First-principles data

At the HSE06 level, BaMo2F8 [#71] (remark: not the ground state) shows a calculated maximum gap around the Fermi energy of 3.469 eV, a calculated E_LUMO − E_HOMO of 3.469 eV and a largest atomic spin magnetic moment of 1.936 μ_B.
According to HISS, the (11-20) LiSnBr3 surface [#161] (film thickness 14.4 Å) has a CBM depth below vacuum of 3.43 eV.
According to HISS, the (010) PdNiGe2 surface [#11] (film thickness 5.3 Å) has a WF of 4.52 eV.
At the PBEsol level, ordered MgZr0.5Ti0.5O3 [#14] shows an orientationally averaged electronic relative permittivity εr,∞ of 5.323 and a n_avg (long-wavelength limit, mean over directions) of 2.307.
According to PBEsol, Be2SeTe [I-42d] has a minimum optical phonon frequency ω_min at the Γ point (imaginary modes negative) of 109.8 cm-1.
According to HSE06, a (001)-oriented film of CsAuTe (thickness ≈ 14 Å, K substituted for the outermost Cs) has an ionisation energy of 4.49 eV.
According to HSE06, Co on the Ni site (Co_{Ni}) in CuNiP [#216] (substitution level 1/8) (remark: doubtful: it includes the strain energy of another functional's geometry) has a substitutional energy of 0.80 eV.
According to EAM (force field), TaW7 [P-4m2] has a speed of sound (shear waves, polycrystal) of 2.628 km/s and a Debye temperature derived from elastic moduli of 340.9 K.
At the rev-vdW-DF2 level, Ti3CAsN [#164] shows a density of states within about 0.4 eV of the Fermi energy of 0.394 states/eV per atom.
According to r2SCAN+D3(BJ)+SOC, a 2D sheet of NbPtS2Se2 [#6] (1 monolayer) (remark: doubtful) has a WF of 5.14 eV.
According to PBEsol, the (001) surface of InCrO3 [Pnma] (5.2 Å film) (remark: not the ground state; doubtful: the k-mesh, or the interpolation on it, may be too coarse) has a net magnetization of 0.59 μB/atom.
According to PBEsol, ordered Ga0.2Al0.8P0.2As0.8 [#44] has an atomic volume of 22.3 Å^3/atom.